Relaxed structures from a DFT study of Ni at the (20-21)[1-210] symmetric tilt grain boundary in hcp Ru

They can include metastable forms and reference structures, such as a clean host or a free molecule. Learned potentials proposed many of the starting structures, and made any amorphous part.

A slab (NiRu131, net moment 0.1 μB), relaxed in r2SCAN with the first 18 atoms held:
132
Lattice="8.1123 0 0 -4.0562 8.8405 0 0 0 36.81" pbc="T T F"
Ru -2.703 6.355 17.641
Ru 0.001 6.355 17.641
Ru 2.705 6.355 17.641
Ru -1.351 4.115 17.792
Ru 1.353 4.115 17.792
Ru 4.057 4.115 17.792
Ru 1.353 1.653 18.969
Ru 4.057 1.653 18.969
Ru 6.761 1.653 18.969
Ru -1.351 8.226 18.97
Ru 1.353 8.226 18.97
Ru 4.057 8.226 18.97
Ru -1.351 4.113 20.148
Ru 1.353 4.113 20.148
Ru 4.057 4.113 20.148
Ru -2.703 6.352 20.296
Ru 0.001 6.352 20.296
Ru 2.705 6.352 20.296
Ru 0.001 0.595 6.501
Ru 2.704 0.595 6.501
Ru 5.409 0.595 6.499
Ru -2.706 7.222 6.691
Ru 0.001 7.223 6.693
Ru 2.7 7.223 6.694
Ru 0.003 4.714 7.569
Ru 2.706 4.714 7.569
Ru 5.411 4.713 7.569
Ru 1.355 2.493 7.722
Ru 4.059 2.494 7.723
Ru 6.764 2.494 7.723
Ru -2.704 8.824 8.64
Ru 0 8.825 8.64
Ru 2.704 8.825 8.64
Ru -1.353 6.584 8.839
Ru 1.351 6.585 8.839
Ru 4.055 6.584 8.839
Ru -1.351 4.135 9.764
Ru 1.353 4.135 9.764
Ru 4.057 4.135 9.764
Ru 0 1.865 9.946
Ru 2.704 1.865 9.946
Ru 5.408 1.865 9.946
Ru -1.351 8.227 10.924
Ru 1.353 8.227 10.924
Ru 4.057 8.227 10.924
Ru -2.704 5.962 11.106
Ru 0 5.961 11.106
Ru 2.705 5.961 11.106
Ru 0.002 3.489 12.049
Ru 2.706 3.489 12.049
Ru 5.41 3.489 12.049
Ru 1.351 1.235 12.228
Ru 4.055 1.235 12.228
Ru 6.759 1.235 12.228
Ru -2.703 7.613 13.176
Ru 0.001 7.613 13.176
Ru 2.705 7.613 13.176
Ru -1.354 5.352 13.357
Ru 1.35 5.352 13.357
Ru 4.054 5.352 13.356
Ru 1.353 2.866 14.298
Ru 4.057 2.866 14.298
Ru 6.761 2.867 14.298
Ru 0 0.616 14.487
Ru 2.704 0.616 14.487
Ru 5.408 0.617 14.487
Ru -1.352 6.998 15.449
Ru 1.352 6.998 15.449
Ru 4.056 6.998 15.449
Ru 0.001 4.715 15.583
Ru 2.705 4.715 15.584
Ru 5.409 4.715 15.584
Ru 0.001 2.251 16.598
Ru 2.705 2.251 16.598
Ru 5.409 2.251 16.598
Ru 1.351 0.007 16.762
Ru 4.055 0.007 16.762
Ru 6.759 0.007 16.762
Ru 1.351 0.005 21.171
Ru 4.055 0.005 21.17
Ru 6.759 0.005 21.171
Ru 0 2.25 21.343
Ru 5.408 2.25 21.345
Ru 2.704 2.25 21.345
Ru 0.001 4.718 22.355
Ru 2.705 4.719 22.358
Ru 5.408 4.72 22.357
Ru -1.352 6.998 22.491
Ru 1.353 6.998 22.491
Ru 4.056 6.997 22.491
Ru -0.001 0.611 23.45
Ru 2.704 0.612 23.453
Ru 5.407 0.612 23.453
Ru 1.356 2.864 23.625
Ru 4.057 2.863 23.62
Ru 6.758 2.864 23.625
Ru 4.055 5.346 24.589
Ru -1.354 5.354 24.586
Ru 1.351 5.353 24.586
Ru -2.703 7.605 24.769
Ru 0.001 7.606 24.769
Ru 2.706 7.605 24.769
Ru 1.351 1.227 25.697
Ru 4.056 1.235 25.695
Ru 6.759 1.227 25.696
Ru 0 3.496 25.872
Ru 2.699 3.502 25.891
Ru 5.414 3.502 25.89
Ru -2.7 5.976 26.874
Ru 0 5.971 26.864
Ru 2.7 5.976 26.875
Ru -1.35 8.245 27.045
Ru 1.352 8.245 27.045
Ru 4.056 8.243 27.047
Ru -0.001 1.849 27.948
Ru 2.701 1.855 27.974
Ru 5.41 1.854 27.974
Ru -1.344 4.085 28.136
Ru 1.344 4.084 28.135
Ru 4.057 4.092 28.172
Ru -1.348 6.605 29.093
Ru 1.349 6.605 29.094
Ru 4.057 6.622 29.084
Ru -2.697 8.832 29.24
Ru 0.002 8.819 29.239
Ru 2.703 8.832 29.24
Ru 1.315 2.515 30.112
Ru 4.054 2.472 30.113
Ru 6.79 2.516 30.113
Ni 0.001 4.716 30.194
Ru 2.688 4.683 30.279
Ru 5.422 4.685 30.281

A slab (NiRu131, net moment 0.6 μB), relaxed in r2SCAN with the first 18 atoms held:
132
Lattice="8.1123 0 0 -4.0562 8.8405 0 0 0 36.81" pbc="T T F"
Ru -2.703 6.355 17.641
Ru 0.001 6.355 17.641
Ru 2.705 6.355 17.641
Ru -1.351 4.115 17.792
Ru 1.353 4.115 17.792
Ru 4.057 4.115 17.792
Ru 1.353 1.653 18.969
Ru 4.057 1.653 18.969
Ru 6.761 1.653 18.969
Ru -1.351 8.226 18.97
Ru 1.353 8.226 18.97
Ru 4.057 8.226 18.97
Ru -1.351 4.113 20.148
Ru 1.353 4.113 20.148
Ru 4.057 4.113 20.148
Ru -2.703 6.352 20.296
Ru 0.001 6.352 20.296
Ru 2.705 6.352 20.296
Ru 0.001 0.594 6.501
Ru 2.704 0.594 6.501
Ru 5.409 0.594 6.499
Ru -2.706 7.222 6.692
Ru 0.001 7.223 6.694
Ru 2.7 7.222 6.694
Ru 0.003 4.714 7.569
Ru 2.706 4.713 7.569
Ru 5.411 4.713 7.569
Ru 1.355 2.492 7.722
Ru 4.059 2.494 7.723
Ru 6.764 2.494 7.723
Ru -2.704 8.824 8.64
Ru 0 8.825 8.64
Ru 2.704 8.825 8.64
Ru -1.353 6.584 8.839
Ru 1.351 6.584 8.839
Ru 4.055 6.584 8.839
Ru -1.351 4.135 9.764
Ru 1.353 4.135 9.764
Ru 4.057 4.135 9.764
Ru 0 1.865 9.946
Ru 2.704 1.865 9.946
Ru 5.409 1.865 9.946
Ru -1.351 8.227 10.924
Ru 1.353 8.227 10.924
Ru 4.057 8.227 10.924
Ru -2.704 5.961 11.106
Ru 0 5.961 11.106
Ru 2.704 5.961 11.106
Ru 0.002 3.489 12.049
Ru 2.706 3.489 12.049
Ru 5.41 3.489 12.049
Ru 1.351 1.235 12.228
Ru 4.055 1.235 12.228
Ru 6.759 1.235 12.228
Ru -2.703 7.613 13.176
Ru 0.001 7.613 13.176
Ru 2.705 7.613 13.176
Ru -1.354 5.352 13.357
Ru 1.35 5.351 13.357
Ru 4.054 5.352 13.357
Ru 1.353 2.866 14.298
Ru 4.057 2.866 14.298
Ru 6.761 2.866 14.298
Ru 0 0.616 14.487
Ru 2.704 0.616 14.487
Ru 5.408 0.616 14.487
Ru -1.352 6.997 15.449
Ru 1.352 6.998 15.449
Ru 4.056 6.997 15.449
Ru 0.001 4.714 15.584
Ru 2.705 4.714 15.584
Ru 5.409 4.714 15.583
Ru 0 2.251 16.598
Ru 2.704 2.251 16.598
Ru 5.409 2.251 16.598
Ru 1.351 0.007 16.762
Ru 4.055 0.007 16.762
Ru 6.759 0.007 16.763
Ru 1.351 0.004 21.171
Ru 4.054 0.005 21.173
Ru 6.761 0.005 21.173
Ru 0 2.249 21.341
Ru 2.704 2.249 21.341
Ru 5.408 2.248 21.342
Ru 0.001 4.718 22.356
Ru 2.705 4.719 22.356
Ru 5.409 4.716 22.355
Ru -1.352 6.997 22.491
Ru 1.352 6.997 22.491
Ru 4.057 6.997 22.491
Ru -0.001 0.61 23.45
Ru 2.704 0.61 23.45
Ru 5.407 0.611 23.45
Ru 1.353 2.863 23.621
Ru 4.058 2.862 23.628
Ru 6.761 2.862 23.628
Ru -1.353 5.352 24.587
Ru 1.351 5.351 24.584
Ru 4.054 5.351 24.587
Ru -2.703 7.605 24.766
Ru 0.002 7.609 24.771
Ru 2.705 7.608 24.772
Ru 1.351 1.23 25.696
Ru 4.048 1.233 25.703
Ru 6.768 1.233 25.703
Ru 0.001 3.497 25.873
Ru 2.704 3.496 25.873
Ru 5.409 3.494 25.875
Ru -2.704 5.971 26.868
Ru 0.002 5.969 26.871
Ru 2.702 5.969 26.87
Ru -1.354 8.24 27.05
Ru 1.353 8.243 27.043
Ru 4.06 8.24 27.051
Ru -0.001 1.856 27.955
Ru 2.703 1.857 27.954
Ru 5.407 1.859 27.967
Ru -1.349 4.098 28.154
Ru 1.353 4.11 28.168
Ru 4.054 4.098 28.154
Ru -1.352 6.596 29.102
Ru 1.355 6.598 29.095
Ru 4.061 6.596 29.104
Ru -2.701 8.833 29.241
Ru -0.002 8.827 29.233
Ru 2.71 8.828 29.233
Ni 1.348 2.482 30.056
Ru 4.053 2.482 30.1
Ru 6.763 2.482 30.098
Ru 0.008 4.674 30.288
Ru 2.699 4.672 30.286
Ru 5.408 4.687 30.305

A slab (NiRu131), relaxed in r2SCAN with the first 18 atoms held:
132
Lattice="8.1123 0 0 -4.0562 8.8405 0 0 0 36.81" pbc="T T F"
Ru -2.703 6.355 17.641
Ru 0.001 6.355 17.641
Ru 2.705 6.355 17.641
Ru -1.351 4.115 17.792
Ru 1.353 4.115 17.792
Ru 4.057 4.115 17.792
Ru 1.353 1.653 18.969
Ru 4.057 1.653 18.969
Ru 6.761 1.653 18.969
Ru -1.351 8.226 18.97
Ru 1.353 8.226 18.97
Ru 4.057 8.226 18.97
Ru -1.351 4.113 20.148
Ru 1.353 4.113 20.148
Ru 4.057 4.113 20.148
Ru -2.703 6.352 20.296
Ru 0.001 6.352 20.296
Ru 2.705 6.352 20.296
Ru 0 0.603 6.507
Ru 2.7 0.581 6.5
Ru 5.414 0.58 6.501
Ru -2.706 7.218 6.702
Ru -0.004 7.211 6.714
Ru 2.703 7.217 6.7
Ru 2.694 4.702 7.575
Ru 5.423 4.701 7.575
Ru 1.339 2.494 7.723
Ru 4.057 2.482 7.726
Ru 6.775 2.494 7.721
Ni 0.002 4.7 7.66
Ru -2.708 8.829 8.64
Ru 0 8.818 8.641
Ru 2.708 8.827 8.641
Ru -1.345 6.577 8.831
Ru 1.342 6.577 8.832
Ru 4.055 6.59 8.844
Ru -1.351 4.138 9.789
Ru 1.352 4.138 9.79
Ru 4.056 4.132 9.759
Ru 2.701 1.862 9.94
Ru 5.411 1.863 9.939
Ru 0 1.87 9.956
Ru -1.352 8.226 10.923
Ru 1.354 8.226 10.923
Ru 4.057 8.222 10.924
Ru -2.707 5.963 11.108
Ru 0 5.961 11.112
Ru 2.706 5.964 11.107
Ru 2.699 3.493 12.034
Ru 5.417 3.494 12.034
Ru 0.001 3.49 12.053
Ru 1.35 1.234 12.227
Ru 4.055 1.238 12.225
Ru 6.76 1.234 12.228
Ru -2.704 7.614 13.176
Ru 0.001 7.613 13.176
Ru 2.705 7.614 13.176
Ru 4.054 5.348 13.355
Ru -1.354 5.354 13.358
Ru 1.35 5.354 13.358
Ru 1.356 2.867 14.299
Ru 4.057 2.865 14.302
Ru 6.758 2.867 14.299
Ru -0.001 0.618 14.487
Ru 2.704 0.617 14.485
Ru 5.408 0.617 14.485
Ru -1.352 6.998 15.45
Ru 1.352 6.998 15.45
Ru 4.056 6.998 15.45
Ru 0.001 4.714 15.584
Ru 2.705 4.715 15.582
Ru 5.408 4.715 15.582
Ru 0.001 2.251 16.598
Ru 2.704 2.251 16.596
Ru 5.409 2.251 16.596
Ru 1.351 0.007 16.763
Ru 4.055 0.008 16.763
Ru 6.759 0.007 16.763
Ru 1.351 0.005 21.171
Ru 4.055 0.004 21.171
Ru 6.759 0.005 21.171
Ru 0 2.249 21.343
Ru 2.704 2.249 21.343
Ru 5.408 2.249 21.343
Ru 0.001 4.718 22.356
Ru 2.705 4.718 22.356
Ru 5.409 4.718 22.356
Ru -1.352 6.997 22.491
Ru 1.352 6.997 22.491
Ru 4.056 6.997 22.492
Ru -0.001 0.612 23.452
Ru 2.704 0.612 23.452
Ru 5.408 0.612 23.451
Ru 1.353 2.864 23.626
Ru 4.057 2.864 23.626
Ru 6.761 2.864 23.626
Ru -1.353 5.35 24.586
Ru 1.351 5.35 24.586
Ru 4.055 5.35 24.587
Ru -2.703 7.605 24.767
Ru 0.001 7.605 24.767
Ru 2.705 7.605 24.768
Ru 1.351 1.231 25.696
Ru 4.056 1.23 25.696
Ru 6.76 1.23 25.695
Ru 0 3.496 25.881
Ru 2.705 3.496 25.881
Ru 5.409 3.495 25.88
Ru -2.704 5.972 26.867
Ru 0 5.972 26.867
Ru 2.704 5.972 26.867
Ru -1.351 8.243 27.045
Ru 1.353 8.243 27.045
Ru 4.057 8.243 27.045
Ru -0.001 1.855 27.967
Ru 2.703 1.855 27.967
Ru 5.407 1.856 27.967
Ru -1.352 4.095 28.168
Ru 1.352 4.094 28.168
Ru 4.056 4.096 28.168
Ru -1.348 6.604 29.089
Ru 1.356 6.603 29.09
Ru 4.06 6.604 29.089
Ru -2.702 8.824 29.237
Ru 0.003 8.825 29.238
Ru 2.706 8.825 29.237
Ru 1.35 2.489 30.115
Ru 4.056 2.49 30.113
Ru 6.756 2.49 30.113
Ru 0.001 4.703 30.306
Ru 2.704 4.703 30.306
Ru 5.409 4.702 30.308
